First-principles data

amorphous Si3N4 with 4.3 F and 4.3 NH per nm², band of the antisymmetric Si-N stretch of NH bonded to two Si (one mode per cell), 1.2 nm² cell by r2SCAN+rVV10 (remark: such values missed their lab check in r2SCAN+rVV10; one small patch, and a learned potential made the glass) => harmonic vibrational wavenumber ν̃ 959 cm^-1
cubic Y2O3 in Ia-3, Si on Y's site, charge +2, C1 but nearly C2 symmetry, local vibrational mode: the 2nd highest of 4 by HSE06 at r2SCAN's lattice (remark: its lab check passed, but had no case like this) => ω_harm 788 cm^-1
hydroxylated (0001) surface of α-Al2O3 at a bridging OH coverage of 15.3 nm⁻², band of the symmetric Mo-F stretch of F bonded to Mo (one mode per cell) at the reacting site before the step O-H* + (O)2MoF4* → (O)3MoF3* + HF (earlier: MoF6 binds at O-H and loses F as HF, then the grafted group loses F as HF to another O-H), cell area 1.4 nm² by rev-vdW-DF2 (remark: such values missed their lab check in r2SCAN+rVV10; less sure, as it couples to atoms that were held) => harmonic vibrational wavenumber ν̃ 605 cm^-1
bare Ru(0001), band of the bend of CH bonded to two C and two Ru (mixed with the bend of CH bonded to two C and Ru; skeletal bend at CH bonded to two C and two Ru; the lower in wavenumber of 2 such; one mode per cell) at the reacting site before the step C5H5* → C5H4* + H* (earlier: Cp is adsorbed alone), 1.0 nm² cell by rev-vdW-DF2 (remark: such values missed their lab check in r2SCAN+rVV10) => harmonic vibrational wavenumber ν̃ 767 cm^-1
zinc blende SeZn, (v(Zn) + Li(Zn)) complex, charge -1, Cs symmetry, local vibrational mode: the 2nd highest of 2 by HSE06 at r2SCAN's lattice => harmonic mode frequency ω (64-site supercell, Brillouin zone sampled at one point) 354 cm^-1
argutite (GeO2), (H(i) + N(O)) complex, charge +1, Cs symmetry, local vibrational mode: the 3rd highest of 3, a bend or wag of H across its bond to O by HSE06 at r2SCAN's lattice => ω_harm 942 cm^-1
α-cristobalite SiO2(101) surface with 4.9 single silanol groups per nm², loss peak (mostly the O-H stretch of OH bonded to Si) in the infrared difference spectrum (after less before, reacting groups only, field normal to the surface, 20 cm-1 line width) of the step O-SiMe3* + HfCl4 → O-HfCl3* + SiMe3Cl (earlier: SiMe3(NMe2) binds at O-H and loses NMe2 as HNMe2), cell area 1.6 nm² by r2SCAN+rVV10 (remark: such values missed their lab check in r2SCAN+rVV10; the product may have lower forms) => harmonic vibrational wavenumber ν̃ 3794 cm^-1
GaInO4Zn in P2/m, (O(i) + Al(Ga)) complex, Ga and Zn ordered in rows, charge -2, C1 symmetry, local vibrational mode: the 2nd highest of 3 found about its light atoms by HSE06 at r2SCAN's lattice (remark: its lab check passed, but had no case like this; the structure may be metastable in r2SCAN; may lie within the host's longitudinal optical band) => ω_harm 716 cm^-1
ferroelectric orthorhombic HfO2, (Si(Hf) + C(O)) complex, charge +2, at a 4-fold site of O, C1 symmetry, local vibrational mode: the 3rd highest of 3, shared by the defect's C and Si by r2SCAN (remark: its lab check passed, but had no case like this; the structure may be metastable in r2SCAN) => ω_harm 841 cm^-1, harmonic mode frequency ω (96-site supercell, Brillouin zone sampled at one point) 844 cm^-1, harmonic frequency with ¹³C substituted for ¹²C at the defect C atom 830 cm^-1, harmonic wavenumber for ²⁸Si → ³⁰Si isotopic substitution at the Si atom of the defect 838 cm^-1, harmonic vibrational frequency with ¹⁸O substituted for ¹⁶O at an O site 1.46 Å from the defect C atom 831 cm^-1
4H-CSi, (F(i) + v(Si)) complex, 4H polytype, charge -3, Cs symmetry, local vibrational mode: the only one, mainly a stretch of C-F by HSE06 at r2SCAN's lattice (remark: may lie within the host's longitudinal optical band) => ω_harm 1072 cm^-1
hexagonal La2O3 in P-3m1, (O(i) + Ge(La)) complex, charge -1, C1 but nearly Cs symmetry, local vibrational mode: the 5th highest of 5, mostly of atoms other than the defect's O by r2SCAN (remark: its lab check passed, but had no case like this; the structure may be metastable in r2SCAN; the structure changed as it relaxed; may lie within the host's longitudinal optical band) => ω_harm 569 cm^-1, harmonic vibrational frequency with ¹⁸O substituted for ¹⁶O at the defect O atom 568 cm^-1
wurtzite GaN, (Ga(i) + B(Ga)) complex, charge 0, Cs symmetry, local vibrational mode: the highest of 4, mainly a stretch of N-B by HSE06 at r2SCAN's lattice => ω_harm 1593 cm^-1